- brizziite (NaSbO3), (0001) slab: r²SCAN+rVV10 ionization potential 5.6 eV
- RuLi2O3 (#12), (10-1) slab: DFT-r2SCAN ionization potential 4.0 eV
- Ag7Te2Br3 (#36), (100) slab: DFT-r2SCAN ionization potential 6.1 eV
- beta-GeS2 (#14), (001) slab: r²SCAN+rVV10 ionization potential 6.7 eV
- AuGdTe2 (#113), (001) slab: DFT-r2SCAN ionization potential 5.0 eV
- Ga2Se2S (#44), (130) slab: r²SCAN+rVV10 ionization potential 6.5 eV
- SrTi(BO3)2 (R-3), (10-14) surface: DFT-r2SCAN ionization potential 6.5 eV
- NaMg(SO4)F·2H2O (P21/m), (101) surface: DFT-r2SCAN ionization potential 6.4 eV
- GeO (P212121), (010) surface: DFT-r2SCAN ionization potential 5.6 eV
- AlGaN2 (#26), (010) slab: DFT-r2SCAN ionization potential 6.0 eV
- ZrCuKS3 (#63), (010) slab: DFT-r2SCAN ionization potential 2.1 eV
- Bi6Ca4O13 (#38), (010) slab: r²SCAN+rVV10 ionization potential 4.9 eV